DFT results

When *SiCl3CH2CHCH2 → *SiCl2CH2CHCH2 + *Cl on CoSi2(111) (Si-terminated) is calculated with RPBE//rev-vdW-DF2 (remark: not checked against measurements), the reaction energy relative to isolated adsorbed species, without coadsorbate interactions is -0.58 eV.
We ran optB88-vdW//r2SCAN+rVV10 on the reaction [C6H6N]* + HfCl4 → Cl* + [C6H6N]HfCl3 at a full inhibitor layer of aniline (bound by aniline + OH* → C6H6N* + H2O; 3.9 per nm²), less one molecule per cell, on OH-terminated amorphous Ta2O5 (4.7 OH nm⁻²) (1.27 nm² cell) (remark: not checked against measurements; in the adsorbed product the ligand only bridges to the surface; one patch of a glass that a learned potential made; the slab has a lower form) and found that its final-state energy with products adsorbed, relative to reactants at infinite separation is -0.93 eV.
We ran optB88-vdW//r2SCAN+rVV10 on the reaction MoOF4 → MoF4* + O* at a full inhibitor layer of butanethiol (bound by BuSH → C4H9* + S* + ½ H2; 2.7 per nm²) on clean tungsten (110) surface (1.48 nm² cell) (remark: not checked against measurements; the inhibitors move aside, over an unknown barrier) and found that its final-state energy with products adsorbed, relative to reactants at infinite separation is -2.29 eV.
We ran ωB97M-V//r2SCAN+rVV10 on the reaction O-[C3H9Si]* + HfCp2Me2 → O-Hf(C5H5)2Me* + [C3H9Si]Me (HfCp2Me2 = bis(cyclopentadienyl)dimethylhafnium) at a full inhibitor layer of (dimethylamino)trimethylsilane (bound by SiMe3(NMe2) + H* → SiC3H9* + C2H7N; 2.8 per nm²), less one molecule per cell, on OH-terminated amorphous SiO2 (4.1 OH nm⁻²) (1.45 nm² cell) (remark: not checked against measurements; one patch of a glass that a learned potential made; the slab has a lower form) and found that its final-state energy with products adsorbed, relative to reactants at infinite separation is -0.44 eV.